DFT results

r²SCAN+rVV10 run on ordered Cd0.6Zn0.4S0.4Te0.6 in Imm2, no. 44 (remark: doubtful: it includes the strain energy of another functional's geometry) finished: formation energy from the elements = -0.6 eV per atom
GGA-PBEsol run on Pt3ZrMg2 in P4/mmm, no. 123, Sc_{Zr} defect, 1-in-4 replacement finished: N(E) within ~0.4 eV of E_F = 0.482 states/eV per atom